Cu (copper) (Fm-3m), complex of two ruthenium atoms replacing two copper atoms, 108 atoms in the defect-free supercell by DFT (r2SCAN) (remark: this method missed its lab check on indium's pairs in Cu and Ag; the interaction reaches far, so further shells and periodic images may matter) -> binding energy (of the most stable configuration found, positive if they attract) 0.313 eV
Mo adatom on free-standing graphene with a 21.8° tilt grain boundary of pentagon-heptagon pairs by rev-vdW-DF2 on r2SCAN+rVV10 geometries (remark: the same calculation in r2SCAN+rVV10 missed its lab check) -> binding energy (at its deepest site, against the free atom, positive if bound) 0.82 eV, energy relative to the free atom (at the transition state for passing through) 2.91 eV, energy relative to an adatom on the pristine sheet (at its deepest site) -0.47 eV, energy relative to an adatom on the pristine sheet (at the transition state for passing through) 3.26 eV
single Zn atom on suspended 1H-MoS2 monolayer with a 21.8° 5-7 tilt grain boundary having S-S bonds by RPBE on r2SCAN+rVV10 geometries (remark: the same calculation in r2SCAN+rVV10 missed its lab check) -> binding energy (at its deepest site, against the free atom, positive if bound) -0.22 eV, energy relative to an adatom on the pristine sheet (at its deepest site) 0.07 eV
one Y atom on free-standing monolayer 1H-MoS2 with O in place of both S atoms of one column by HSE06+rVV10 on r2SCAN+rVV10 geometries (remark: the same calculation in r2SCAN+rVV10 missed its lab check) -> binding energy (at its deepest site, against the free atom, positive if bound) 4.15 eV, energy relative to the free atom (at the transition state for passing through) -0.62 eV, energy relative to an adatom on the pristine sheet (at its deepest site) -1.56 eV, energy relative to an adatom on the pristine sheet (at the transition state for passing through) 1.97 eV
one Cs atom on free-standing monolayer 1H-MoS2 with a 21.8° tilt boundary of pentagons and heptagons, with Mo-Mo bonds by rev-vdW-DF2 on r2SCAN+rVV10 geometries (remark: the same calculation in r2SCAN+rVV10 missed its lab check) -> binding energy (at its deepest site, against the free atom, positive if bound) 3.23 eV, energy relative to the free atom (at the transition state for passing through) 4.92 eV, energy relative to an adatom on the pristine sheet (at its deepest site) -1.39 eV, energy relative to an adatom on the pristine sheet (at the transition state for passing through) 6.76 eV
lone K adatom on a suspended h-BN sheet, one layer thick, with a tetravacancy of one N and its three neighbours, its 6 edge atoms replaced by O by RPBE on r2SCAN+rVV10 geometries (remark: the same calculation in r2SCAN+rVV10 missed its lab check) -> binding energy (at its deepest site, against the free atom, positive if bound) 0.37 eV, energy relative to the free atom (at the transition state for passing through) 0.02 eV, energy relative to an adatom on the pristine sheet (at its deepest site) -0.45 eV, energy relative to an adatom on the pristine sheet (at the transition state for passing through) -0.06 eV
1T-HfS2 monolayer, free-standing, with adjacent upper-face and lower-face S vacancies at minimum separation and one Re atom by rev-vdW-DF2 on r2SCAN+rVV10 geometries (remark: the same calculation in r2SCAN+rVV10 missed its lab check; a second code binds it more weakly) -> binding energy (at its deepest site, against the free atom, positive if bound) 5.62 eV, energy relative to the free atom (at the transition state for passing through) -4.62 eV
Zn single atom + V_Se(top) in free-standing 1H-MoSe2 monolayer by HSE06+rVV10 on r2SCAN+rVV10 geometries (remark: the same calculation in r2SCAN+rVV10 missed its lab check) -> binding energy (at its deepest site, against the free atom, positive if bound) 1.62 eV, energy relative to the free atom (at the transition state for passing through) 2.34 eV, energy relative to an adatom on the pristine sheet (at its deepest site) -1.39 eV, energy relative to an adatom on the pristine sheet (at the transition state for passing through) 2.57 eV
one Ti atom on free-standing graphene with a 555-777 divacancy by HSE06+rVV10 on r2SCAN+rVV10 geometries (remark: the same calculation in r2SCAN+rVV10 missed its lab check) -> binding energy (at its deepest site, against the free atom, positive if bound) 3.74 eV, energy relative to the free atom (at the transition state for passing through) 0.44 eV, energy relative to an adatom on the pristine sheet (at its deepest site) -2.40 eV, energy relative to an adatom on the pristine sheet (at the transition state for passing through) 1.78 eV
one Pd atom on a suspended graphene membrane with a four-atom pore made by removing one C and the three atoms bonded to it by RPBE on r2SCAN+rVV10 geometries (remark: the same calculation in r2SCAN+rVV10 missed its lab check) -> binding energy (at its deepest site, against the free atom, positive if bound) 2.09 eV, energy relative to an adatom on the pristine sheet (at its deepest site) -1.44 eV
1T-ZrS2 monolayer, free-standing, with adjacent upper-face and lower-face S vacancies at minimum separation and one Al atom by RPBE on r2SCAN+rVV10 geometries (remark: the same calculation in r2SCAN+rVV10 missed its lab check; the empty opening is metastable) -> binding energy (at its deepest site, against the free atom, positive if bound) 2.31 eV, energy relative to the free atom (at the transition state for passing through) -1.38 eV, energy relative to an adatom on the pristine sheet (at its deepest site) -0.22 eV, energy relative to an adatom on the pristine sheet (at the transition state for passing through) 0.71 eV
Ni single atom + V_S(top) in free-standing 1H-TaS2 monolayer by RPBE on rev-vdW-DF2 geometries (remark: the same calculation in r2SCAN+rVV10 missed its lab check) -> binding energy (at its deepest site, against the free atom, positive if bound) 3.60 eV, energy relative to the free atom (at the transition state for passing through) -1.39 eV, energy relative to an adatom on the pristine sheet (at its deepest site) -0.15 eV, energy relative to an adatom on the pristine sheet (at the transition state for passing through) 2.06 eV
one Ca adatom on unsupported graphene with a tri-vacancy by RPBE on r2SCAN+rVV10 geometries (remark: the same calculation in r2SCAN+rVV10 missed its lab check) -> binding energy (at its deepest site, against the free atom, positive if bound) 3.79 eV, energy relative to the free atom (at the transition state for passing through) -1.50 eV, energy relative to an adatom on the pristine sheet (at its deepest site) -3.43 eV, energy relative to an adatom on the pristine sheet (at the transition state for passing through) -1.15 eV
1T-PtS2 monolayer, free-standing, with adjacent upper-face and lower-face S vacancies at minimum separation and one Ta atom by HSE06+rVV10 on r2SCAN+rVV10 geometries (remark: the same calculation in r2SCAN+rVV10 missed its lab check; the empty opening is metastable; a lower state that displaces an atom of the sheet isn't counted) -> binding energy (at its deepest site, against the free atom, positive if bound) 8.56 eV
single Rh atom on free-standing monolayer 1H-WS2 with a V_WS6 vacancy complex (one W and its six S neighbours missing) by rev-vdW-DF2 on r2SCAN+rVV10 geometries (remark: the same calculation in r2SCAN+rVV10 missed its lab check; the empty opening is metastable) -> binding energy (at its deepest site, against the free atom, positive if bound) 7.47 eV, energy relative to an adatom on the pristine sheet (at its deepest site) -4.48 eV
one Cd adatom on unsupported graphene with a tri-vacancy by rev-vdW-DF2 on r2SCAN+rVV10 geometries (remark: the same calculation in r2SCAN+rVV10 missed its lab check) -> binding energy (at its deepest site, against the free atom, positive if bound) 0.44 eV, energy relative to the free atom (at the transition state for passing through) -0.45 eV, energy relative to an adatom on the pristine sheet (at its deepest site) -0.30 eV, energy relative to an adatom on the pristine sheet (at the transition state for passing through) -0.31 eV
Mn single atom + V_Se(top) in free-standing 1H-WSe2 monolayer by RPBE on r2SCAN+rVV10 geometries (remark: the same calculation in r2SCAN+rVV10 missed its lab check) -> binding energy (at its deepest site, against the free atom, positive if bound) 2.66 eV, energy relative to the free atom (at the transition state for passing through) 0.54 eV, energy relative to an adatom on the pristine sheet (at its deepest site) -2.75 eV, energy relative to an adatom on the pristine sheet (at the transition state for passing through) 0.45 eV
one Re atom on a perfect hexagonal SiO2 bilayer sheet without a substrate by rev-vdW-DF2 on r2SCAN+rVV10 geometries (remark: the same calculation in r2SCAN+rVV10 missed its lab check; a second code binds it more weakly) -> binding energy (at its deepest site, against the free atom, positive if bound) 0.13 eV, energy relative to the free atom (at the transition state for passing through) 1.33 eV
Ga (single atom) / free-standing pristine 1L InSe by HSE06+rVV10 on r2SCAN+rVV10 geometries (remark: the same calculation in r2SCAN+rVV10 missed its lab check; may not be converged) -> binding energy (at its deepest site, against the free atom, positive if bound) 1.07 eV, energy relative to the free atom (at the transition state for passing through) 0.07 eV
one Pt atom on free-standing monolayer GaSe with one Se vacancy in the upper face by rev-vdW-DF2 on r2SCAN+rVV10 geometries (remark: the same calculation in r2SCAN+rVV10 missed its lab check) -> binding energy (at its deepest site, against the free atom, positive if bound) 7.00 eV
free-standing h-BN monolayer with one hexagonal ring removed and its 6 rim atoms each terminated with one H, plus one Ag adatom by RPBE on r2SCAN+rVV10 geometries (remark: the same calculation in r2SCAN+rVV10 missed its lab check) -> binding energy (at its deepest site, against the free atom, positive if bound) -0.19 eV, energy relative to the free atom (at the transition state for passing through) 1.15 eV, energy relative to an adatom on the pristine sheet (at its deepest site) -0.04 eV, energy relative to an adatom on the pristine sheet (at the transition state for passing through) 0.92 eV
one Ni atom on free-standing monolayer 1H-MoS2 with one S vacancy in the upper face by RPBE on r2SCAN+rVV10 geometries (remark: the same calculation in r2SCAN+rVV10 missed its lab check) -> binding energy (at its deepest site, against the free atom, positive if bound) 3.56 eV, energy relative to the free atom (at the transition state for passing through) 0.74 eV, energy relative to an adatom on the pristine sheet (at its deepest site) -0.91 eV, energy relative to an adatom on the pristine sheet (at the transition state for passing through) 3.39 eV
Al (Fm-3m), O-S pair (interstitial O and S off-centre on a vacant Al site), 108-site supercell by PBEsol on rescaled r2SCAN geometries (remark: not checked against measurements; takes r2SCAN's k-mesh correction, which is too large for this functional; may include binding to the vacancy beside S) -> binding energy (of the most stable configuration found, positive if they attract) 0.266 eV
one Zr atom on free-standing pristine monolayer 1H-MoSe2 by RPBE on r2SCAN+rVV10 geometries (remark: the same calculation in r2SCAN+rVV10 missed its lab check; a lower state that displaces an atom of the sheet isn't counted) -> binding energy (at its deepest site, against the free atom, positive if bound) 2.28 eV